DFT results

Crystal & Symmetry & Case & Theory & Surface energy γ [J/m^2] \\
\hline
(112) scheelite-type CaCrO$_4$ surface & - & non-spin-polarized & DFT (r2SCAN) & 0.52 \\
(114) Pd$_{12}$GaBi$_3$ surface & No. 123 & - & DFT (r2SCAN) & 0.99 \\
(02$\bar{3}$) Y$_8$Sc$_7$GaO$_{24}$ surface & No. 2 & - & DFT (r2SCAN) & 1.34 \\
(111) Ti$_3$TlC surface & No. 221 & - & DFT (r2SCAN) & 2.22 \\
AgInAl4Se8 & F-43m & (210) surface & DFT (r2SCAN) & 0.41 \\
(100) Ga$_2$TeSe$_2$ surface & No. 9 & - & r2SCAN+rVV10 & 0.53 \\
(11$\bar{2}$0) kalsilite KAlSiO$_4$ surface & No. 159 & - & r2SCAN+rVV10 & 1.64 \\
(110) LuAg$_{16}$B$_{15}$Se$_{32}$ surface & No. 82 & - & DFT (r2SCAN) & 0.16 \\